First-principles data

| Formula | Space group | System | Theory | Remark | Result |
|---|---|---|---|---|---|
| the gas-phase ligand exchange Al(CH3)2Cl + SiH2Cl2 → Al(CH3)Cl2 + SiH2ClCH3 | - | - | ωB97X-D3(BJ) | - | activation entropy at 298 K and 1 bar relative to the separated reactants on the singlet surface -191.2 J/(mol K); ZPE(TS) − ΣZPE(isolated reactants) for the singlet path 7.2 kJ mol⁻¹ |
| pair of neutral C and Sn atoms in vacuum | - | most stable electronic state found, E = 0 for the dissociated atoms | scalar-relativistic ωB97M-V | not checked against measurements | interatomic potential energy U(r) at r = 1.6 Å 0.043 eV; interatomic potential energy U(r) at r = 1.8 Å -2.426 eV |
| bare, unpassivated (110) RuAl | - | surface Ru atom (bonded to 6 Al and 4 Ru, and to C and Mg of the adsorbate; 0.2 Å above the adsorbate-free surface's top heavy atom; one of 2 alike) beside intact adsorbed MgCp2, adsorbed at a surface density of 1.00 × 10¹⁴ per cm² | RPBE ΔSCF on r2SCAN+rVV10 geometries | its lab check passed, but had no case like this; partly dissociated, with a bond stretched by over 18%; its calibration, in a metal, may not carry over; at best metastable, as a reacted form is lower | Ru 3d5/2 binding energy (referenced to the Fermi level, calibrated to one measured line) 278.84 eV |
| Ni at the (11-22)[1-100] symmetric tilt grain boundary in hcp Ru | - | substituting for Ru, 1.06 solute atoms per nm² | PBEsol + Landauer transport | the same calculation in r2SCAN missed its lab check on pure metals' clean boundaries; may not be converged | solute contribution to the specific grain boundary resistance 0.034 fΩ m²; AR 0.428 fΩ m²; mean electron reflectivity 41.7 %; G/A (Landauer) 0.9749 ×10¹⁵ S/m² |
| single Mn atom on freestanding 1H-WSe$_{2}$ monolayer with one Se vacancy in the top Se layer | - | adsorption site on approach from below | r2SCAN+rVV10 | this method missed its lab check | z (mid-plane of the sheet = 0) -3.41 Å |
| Si$_{36}$F$_{8}$O$_{68}$ model of FSG (SiOF) containing 7 atom % F | - | one Cl2 molecule, at one supercell's bottleneck, ringed by 8 Si and 8 O atoms and centred 2.44 Å from the nearest atom of the empty host, with a closest Cl–O contact of 2.84 Å | transition-state theory on r2SCAN+rVV10 | not checked against measurements; the glass is a bond-switching model; may hold only below about 10^4 Pa; uncertain by an order of magnitude or more; a real film may be far more permeable | common logarithm of that cell's permeation coefficient in mol/(m s Pa) for a dilute gas at 25 °C -30.9 |
| Sc-substituted wurtzite AlN (8.33% cation-site substitution) | - | zero stress, one Al$_{44}$Sc$_{4}$N$_{48}$ special quasirandom structure (SQS) | HSE06 hybrid DFT | - | a-axis length 3.143 Å; cell length c 4.983 Å |
| InGaZnO$_{4}$ quenched into the amorphous state at 270 K ps⁻¹ | - | O atom (bonded to 3 In; 2.24 Å from the defect) at an O vacancy holding one H (charge -1; as H on metal; the missing O was bonded to 2 In and 1 Ga; nearest metals Zn at 1.7 Å, In at 2.0 Å, In at 2.5 Å, Zn at 3.0 Å and Ga at 3.5 Å) | LAK on r2SCAN geometries | such values missed their lab check; a learned potential made the glass; it may ionize in a larger cell; metals trap two of the electrons, and in HSE06 such forms are almost never as stable as charge +1 | ¹⁷O quadrupole coupling C_Q (eQV_zz/h) 5.22 MHz |
| α-cristobalite SiO2(101) with 4.9 single silanols per nm² | - | reaction O-MoCl4* + MeOH → O-MoCl3(OMe)* + HCl (co-reactant's ligand exchange; following O-H* + MoCl5 → O-MoCl4* + HCl; the grafted Mo is bonded to one O of the surface), 1.63 nm² cell | HSE06-D3(BJ)//r2SCAN+rVV10 with a ωB97M-V cluster correction | r2SCAN+rVV10 missed its lab check on barriers; the saddle may be that of another motion | activation barrier from the adsorbed state 0.85 eV; E$_{TS}$ − E(separated reactants) -0.25 eV; reverse barrier height with respect to the products in their adsorbed state 0.07 eV; overall barrier height, largest energy difference between any state and a later, higher one, counting desorption 1.25 eV |
| Cl-modified TiN(100) (1.4 Cl nm⁻² added to the bare surface) | - | recoil ejection of Cl from the surface, one trajectory with 4.477 eV imparted along the outward normal to the topmost atom, Cl, held to the surface by 1 Cl-Ti bond, 0.71 nm² surface cell at 0 K | r2SCAN molecular dynamics | the fragment may still share charge with the slab where its flight was stopped | upward displacement of the Cl atom at 10.5 fs 0.50 Å; upward displacement of the Cl atom at 22.88 fs 1.04 Å; upward displacement of the Cl atom at 37.06 fs 1.57 Å; upward displacement of the Cl atom at 50.33 fs 2.02 Å; upward displacement of the Cl atom at 67.17 fs 2.54 Å |
| rutile TiO$_{2}$/HfO$_{2}$ (100) superlattice | - | 2 and 2 cation planes in turn, stress-free, space group Pc, the ideal rutile cell's axes, single domain at 0 K and fixed strain | r2SCAN+rVV10 with PBEsol's Born charges and ε∞ | this method missed its lab check; the cell is polar, so this may be a frozen ferroelectric's response; undoped rutile TiO2 comes out much too soft | average static dielectric constant 38.5; static ε$_{r}$ normal to the layers 36.5; static κ along the a axis 36.5; static κ along the b axis 41.7; static dielectric constant along c 37.2 |
| Ni(CO)$_{4}$(a) → Ni(CO)$_{3}$(a) + CO(a) at the Si-terminated NiSi$_{2}$(111) surface | - | - | harmonic transition-state theory on r2SCAN+rVV10//rev-vdW-DF2 | the same calculation in rev-vdW-DF2 missed its lab check on barriers | base-10 logarithm of the forward reaction rate constant in s⁻¹ at 200 °C 7.6; base-10 logarithm of the forward reaction rate constant in s⁻¹ at 300 °C 8.3; base-10 logarithm of the forward reaction rate constant in s⁻¹ at 400 °C 8.8; log10 of the reverse reaction rate per site in s⁻¹ at unit coverages and 300 °C 6.1; log10 of the reactive sticking probability at 300 °C -4.4 |
| theta-Al$_{2}$O$_{3}$ | - | N$_{O}$, ground-state configuration in each charge state | r2SCAN meta-GGA | not checked against measurements | minimum principal component of the elastic dipole tensor, charge state -1, Fermi level at the valence band maximum (positive for expansion) 3.3 eV; P$_{2}$ (principal elastic dipole components ordered P$_{1}$ ≤ P$_{2}$ ≤ P$_{3}$, positive = expansive), q = -1, E$_{F}$ = E$_{VBM}$ 4.5 eV; P$_{1}$ in the -1 charge state for E$_{F}$ = E$_{v}$ (elastic dipole principal values ordered P$_{1}$ ≥ P$_{2}$ ≥ P$_{3}$, positive for dilatation of the crystal) 5.5 eV |
| a free-standing (-111) film of 5 cation layers cut from monoclinic (P21/c) HfO2 | - | at -1.5% biaxial strain, bare | r2SCAN+rVV10 | this method missed its lab check | expansion (+) or contraction (−) of the 1–2 cation layer spacing relative to bulk (numbering starts at the outermost layer, both faces averaged) 0.5 %; expansion (+) or contraction (−) of the 2–3 cation layer spacing relative to bulk (numbering starts at the outermost layer, both faces averaged) 0.2 % |
| the reaction CH3C(CH)OH* → CH3C(C)OH* + H* on Ir(211) | - | - | r2SCAN+rVV10//rev-vdW-DF2 | not checked against measurements | ΔE of reaction with adsorbates at infinite separation -0.36 eV |
| wurtzite AlN(0001) capacitor with short-circuited W(110) electrodes | - | 8 cation planes thick, bcc W strained to fit the film, abrupt single-domain model, at the interface that the polarization points toward | r2SCAN+rVV10 | not checked against measurements | d(outermost film cations–first electrode plane) 2.59 Å; vertical buckling in the electrode's terminating layer at the interface 0.10 Å; areal Bader charge density of the nearer half of the electrode -4.55 e/nm²; average Bader charge of the film's outermost N atoms -2.39 e; maximum protrusion of film nitrogen beyond the film's outermost cations -0.60 Å |
| amorphous Ga-Zn-O with Ga:Zn = 1:2 | - | O atom (bonded to 4 Zn at 1.91 to 2.07 Å), defect-free, melt-quenched sample 1 | HSE06 on r2SCAN geometries | such values missed their lab check; a learned potential made the glass | ¹⁷O quadrupole coupling C_Q (eQV_zz/h) 2.42 MHz |
| hydroxylated anatase TiO$_{2}$(001) (4.7 terminal OH per nm²) with adsorbed HCHO | - | non-dissociative adsorption, θ = 0.78 nm⁻² | r2SCAN+rVV10 | not checked against measurements; the real surface's reconstruction is left out; at best metastable, as a reacted form is lower in r2SCAN+rVV10 | E$_{slab}$+ads − E$_{slab}$ − E$_{ads}$,free -0.59 eV |
| polar Pca2₁ phase of HfO$_{2}$ with 6.25 cat.% Ti | - | (111)-oriented film at -3% biaxial strain, single Hf$_{30}$Ti$_{2}$O$_{64}$ special quasirandom structure | DFT-LDA | not checked against measurements | orientationally averaged static dielectric constant, clamped cell 21.2; ε$_{⊥}$ (static, normal to the film plane, fixed strain) 23.3; ⟨ε$_{∞}$⟩ 5.35; clamped static relative permittivity along a (long axis) 18.9; κ along b (static, fixed strain) 23.0; static dielectric constant along the polar c axis at fixed strain 21.6 |
| SnS$_{2}$ bilayer with antiparallel layers shifting laterally from AbC AcB to AbC BaC stacking order | - | vertical pressure P$_{z}$ = 2 GPa, site labels in bottom-up order, uppercase anions | DFT-LDA | not checked against measurements | 2D stiffness coefficient C11 of a single layer 77.5 N/m; 2D stiffness coefficient C12 of a single layer 18.6 N/m |
| layered hexagonal (held flat) Al0.75Sc0.25N with Y on 8.33% of the cation sites | - | stress-free, one quasi-random Al32Sc12Y4N48 cell | HSE06 on r2SCAN+rVV10 geometries | not checked against measurements | relative energy (wurtzite phase = 0) 119.4 meV per formula unit |
| gas-phase dissociative attachment (e + Ti(SH)$_{2}$ → SH⁻ + Ti(SH)) | - | - | r2SCAN-D4//ωB97X-D3(BJ) | not checked against measurements | 0 K thermochemical limit for the reaction 1.51 eV |
| gaseous BH2(NMe2) | - | name: (dimethylamino)borane | ωB97M-V//ωB97X-D3(BJ) | not checked against measurements | adiabatic ionization energy 9.16 eV |
| gas-phase reaction [Ga(vinyl)3]2 → 2 Ga(vinyl)3 | - | - | a collision-limit estimate on ωB97M-V//PBE0-D3(BJ) | not checked against measurements; the dimer is a loose pair; at the collision or kT/h limit | upper-bound log10 k(p→∞) at 300 °C, with k in s⁻¹ 13.1 |
| otherwise H-covered Si(001)-2×1 | - | reaction Ge2H6(g) → Ge2H5* + H* (dissociative adsorption) at the two atoms of one dimer (bare Ge and bare Ge), 2.36 nm² cell | r2SCAN+rVV10 | this method missed its lab check on barriers | activation barrier from the adsorbed state 0.52 eV; E$_{TS}$ − E(separated reactants) -0.01 eV; reverse reaction barrier 2.11 eV; maximum uphill energy along the reaction pathway, from any state to any later one 0.52 eV |
| the gas-phase ion-pair formation e⁻ + WPhF5 → WPhF4⁺ + F⁻ + e⁻ | - | - | PBE0-D3(BJ)//ωB97X-D3(BJ) | not checked against measurements | 0 K thermochemical limit for the reaction 8.57 eV |
| amorphous In-Zn-O with In:Zn = 1:2 | - | Zn atom (bonded to 5 O; 2.86 Å from the defect) at an O vacancy (charge 0; the missing O was bonded to 4 In; nearest metals In at 1.7 Å, In at 1.8 Å, In at 2.5 Å, Zn at 2.9 Å and In at 2.9 Å) | HSE06 on r2SCAN geometries | such values missed their lab check; a learned potential made the glass; includes a lasting rearrangement of the glass | ⁶⁷Zn C_Q 13.7 MHz |
| gas-phase reaction CHCCHCCHCHO → CHCCCCHCHO + H | - | - | a collision-limit estimate on CCSD(T)//PBE0-D3(BJ) with Lindemann falloff | not checked against measurements | upper-limit log10 k (k in s⁻¹) at 300 °C with 100 Pa of N$_{2}$ as bath gas -14.5 |
| WS$_{2}$ (4 layers, stacking order AbA CaC BcB CbC) | - | site order: bottom to top, uppercase = anion | optB86b-vdW | not checked against measurements | VBM energy with the top-side vacuum level set to zero -5.309 eV; CBM vs. vacuum (top surface) -4.178 eV |
| Zr$_{3}$Pd$_{4}$ | R$\bar{3}$ | - | r2SCAN meta-GGA | - | lattice parameter a (hexagonal setting) 12.564 Å; c (hexagonal axes) 5.547 Å |
| Si$_{2}$H$_{6}$ on clean Ta-terminated θ-TaN(0001) | - | non-dissociative adsorption, θ = 1.12 nm⁻² | r2SCAN+rVV10 | partly dissociated, with a bond stretched by over 18%; the surface is metastable, as it has a lower form; at best metastable, as a reacted form is lower in r2SCAN+rVV10 | substrate deformation energy E$_{def}$,sub 0.14 eV; deformation energy of the adsorbate 3.62 eV; interaction energy between the distorted adsorbate and distorted surface -9.67 eV; nonlocal dispersion component of E$_{ads}$ -0.49 eV |
| gaseous GeHBr3 | - | name: tribromogermane | ωB97M-V//ωB97X-D3(BJ) | not checked against measurements | adiabatic ionization energy 10.19 eV; E(neutral) − E(anion) with both at the neutral equilibrium geometry 0.47 eV; EA_adiab 1.74 eV; VDE of the anion 3.22 eV |